{"compound": "germanium and tin co-doped ZrO₂, monoclinic P21/c polymorph, 3.12% and 3.12% of cation sites respectively", "system": "0 GPa, Zr₃₀GeSnO₆₄ quasirandom supercell, single configuration", "method": "HSE06 on r2SCAN+rVV10 geometries", "remark": "not checked against measurements", "energy relative to the polar Pca21 phase [meV per formula unit]": -57.1}
{"compound": "polar o-phase ZrO₂ (Pca21, No. 29) with S at an anion-site fraction of 1.56%", "system": "stress-free conditions, Zr₃₂O₆₃S computational cell, concerted polarization reversal of the whole cell via the tetragonal state", "method": "LDA", "remark": "not checked against measurements", "energy of the reversed state relative to the start, with the dopants left in place [meV per formula unit]": 0.1, "spontaneous polarization (half the charge switched along c) [μC/cm²]": 58.9}
{"compound": "HCOOH on acac-precovered Ru(0001) (2.5 acac/nm²)", "system": "1.59 nm² cell, acac: acetylacetonate", "method": "r2SCAN+rVV10//rev-vdW-DF2", "remark": "the same calculation in rev-vdW-DF2 missed its lab check on clean surfaces; the clean surface's cell may differ in width", "change in adsorption energy from the clean surface (positive if weaker) [eV]": 0.15}
{"compound": "bare GaP(110)", "system": "neutral N atom on P's site, 1.25 nm² supercell", "method": "r2SCAN+rVV10", "mean length of the N atom's bonds to the host (in the top atomic layer) [Å]": 1.90, "mean length of the N atom's bonds to the host (in the second atomic layer) [Å]": 2.03, "mean length of the N atom's bonds to the host (in the third atomic layer) [Å]": 2.05, "mean length of the N atom's bonds to the host (in the fourth atomic layer) [Å]": 2.05, "mean length of the N atom's bonds to the host (in the sixth atomic layer) [Å]": 2.05}
{"compound": "elementary step HCOOH* → COOH* + H* on F-covered Ir(211) with 12.8 preadsorbed F atoms per nm²", "system": "supercell area of 1.09 nm²", "method": "harmonic transition-state theory on RPBE//rev-vdW-DF2", "remark": "the layer rearranges into a higher form than its reference, and a lower one may exist", "log10 of the forward rate constant in s⁻¹ (200 °C)": -5.5, "log10 of the forward rate constant in s⁻¹ (300 °C)": -2.4, "log10 of the forward rate constant in s⁻¹ (400 °C)": -0.2, "log10 of the backward rate constant in s⁻¹ (300 °C, per site at unit coverages)": -1.6}
{"compound": "amorphous In-Ga-O with In:Ga = 2:1", "system": "O atom (bonded to 3 In and 1 Ga; to 3 In without the defect; 2.63 Å from the defect) at interstitial H (charge -1; as H on metal; nearest metals In at 1.8 Å, In at 2.0 Å, Ga at 2.7 Å, In at 3.5 Å and In at 3.6 Å)", "method": "LAK on r2SCAN geometries", "remark": "such values missed their lab check; a learned potential made the glass; usually not the lowest form at this charge; includes a lasting rearrangement of the glass", "quadrupole coupling C_Q of ¹⁷O [MHz]": 2.53}
{"compound": "In-Ga-Zn oxide (amorphous, 2:1:3 metal atomic ratio)", "system": "O atom (bonded to 2 In and 2 Zn; 2.75 Å from the defect) at an O vacancy holding one H (charge +1; as H on metal; the missing O was bonded to 2 In, 1 Ga and 1 Zn; nearest metals Ga at 1.7 Å, In at 2.2 Å, In at 2.5 Å, Zn at 2.5 Å and Ga at 3.2 Å)", "method": "HSE06 on r2SCAN geometries", "remark": "such values missed their lab check; a learned potential made the glass", "quadrupole coupling C_Q of ¹⁷O [MHz]": 2.60}
{"compound": "first intermediate in the cleavage of the Hf–O bond of the HfO₂ cluster model HfF₃-OHf(OH)₃ by HF₂⁻ in water", "system": "3 further explicit waters, etchant at 1 mol/L, a path on which the metal first binds the new group; at this point: with the bond whole and a new group other than water on the metal", "method": "B3LYP-D4/C-PCM", "Hf-O distance (bond to the leaving group) [Å]": 2.152}
{"compound": "formation of C* and O* from CO* on Mo(321) already covered by 9.0 CO per nm²", "system": "supercell area of 1.11 nm²", "method": "harmonic transition-state theory on optB88-vdW//rev-vdW-DF2", "remark": "the same calculation in rev-vdW-DF2 missed its lab check on clean surfaces' barriers; the layer has a lower arrangement that the search missed; the surface itself rearranges; counts from the reactant's rearranged layer; the search may have missed a lower arrangement of the layer; any barrier to entering the layer is left out; no saddle was found on the path", "log10 of the reaction probability per collision from the gas (300 °C, if the layer doesn't block it)": 0.0}
{"compound": "monoclinic ZrO₂", "system": "Ca-N pair (CaZr–NO), most stable geometry for each charge state", "method": "DD-r2SCAN", "remark": "not checked against measurements", "relaxation volume (charge +2, Fermi level at the valence band top) [Å³]": 14.8, "relaxation volume (charge +2, Fermi level at the conduction band bottom) [Å³]": 15.4}
{"compound": "amorphous In-Zn-O with In:Zn = 5:1", "system": "Zn atom (bonded to 4 O; 2.70 Å from the defect) at an O vacancy holding one H (charge +1; as H on metal; the missing O was bonded to 2 In and 2 Zn; nearest metals Zn at 1.9 Å, In at 2.2 Å, In at 2.3 Å, Zn at 2.7 Å and In at 3.8 Å)", "method": "HSE06 on r2SCAN geometries", "remark": "such values missed their lab check; a learned potential made the glass", "quadrupole coupling C_Q of ⁶⁷Zn [MHz]": 36.2}
{"compound": "bare Ge(100), with buckled dimers (p(2×2))", "system": "C atom (in C2H5; bonded to 3 H and C) of reacted AlEt3 (split into C4H10Al (on Ge) and C2H5 (on Ge)), coverage 0.78 per nm²", "method": "PBEsol ΔSCF on r2SCAN+rVV10 geometries", "remark": "its lab check passed, but had no case like this; other products may be lower", "core-level C 1s binding energy (from the vacuum level of the adsorbate-free surface, calibrated to one measured line) [eV]": 289.21}
{"compound": "monoclinic Ga₂O₃", "system": "Re replacing Ga (ReGa), q = +1, S = 3/2, 6-fold coordinated Ga site with a mean O–Ga distance of 2.00 Å, approximate Cs symmetry", "method": "HSE06", "net spin on all the Ga atoms [electrons]": 0.07, "net spin on all the O atoms [electrons]": 0.61, "net spin on all the Re atoms [electrons]": 2.31}
{"compound": "(101) surface of α-cristobalite SiO₂ with 4.9 Q³ silanols/nm²", "system": "band of the O-H stretch of hydrogen-bonded OH bonded to Si (one mode per cell) at the reacting site before the step O-HfCl3* + NH3 → O-HfCl2(NH2)* + HCl (earlier: HfCl4 binds at O-H and loses Cl as HCl), 1.6 nm² surface cell", "method": "rev-vdW-DF2", "mean length of the stretching bonds [Å]": 0.981}
{"compound": "In-Ga-Zn oxide (amorphous, 1:2:1 metal atomic ratio)", "system": "O atom (bonded to 1 In and 2 Ga; 3.81 Å from the defect) at an O vacancy (charge +2; the missing O was bonded to 2 Ga and 1 Zn; nearest metals Zn at 2.1 Å, Ga at 2.3 Å, Ga at 2.9 Å, Ga at 3.0 Å and Zn at 3.7 Å)", "method": "r2SCAN", "remark": "not checked against measurements; a learned potential made the glass; without the cell's charged background, about 0.2 eV higher per unit of positive charge; with the core hole its sign may differ", "initial-state O 1s binding-energy shift (relative to its element's mean in the defect-free film) [eV]": -0.48, "initial-state O 1s binding-energy shift (relative to the same atom without the defect) [eV]": -0.13}
{"compound": "(NH₂ + H)/Si(100)-(2×1) (one pair per dimer, all NH₂ on one side of the row)", "system": "Al atom (bonded to 3 C, and to N of the surface) of intact adsorbed AlMe3, surface coverage 0.85 nm⁻²", "method": "PBEsol ΔSCF on r2SCAN+rVV10 geometries", "remark": "not checked against measurements", "core-level Al 2p3/2 binding-energy shift (relative to Al bonded to 3 C in gaseous AlMe3) [eV]": -3.18}